- a free-standing (111) film of 5 cation layers cut from polar orthorhombic (Pca21) ZrO2, polar axis c, with 2 × (O replaced by NH) on each face per 46 Å² cell: r2SCAN+rVV10 (remark: not checked against measurements; includes the effect of the field from its faces' net charge) surface excess stress per side of the slab, at right angles to the 7.17 Å cell axis (negative if compressive) 3.18 N/m, excess shear stress abs(σ$_{12}$) per slab surface (axis 1 along the 7.17 Å lattice vector) 0.08 N/m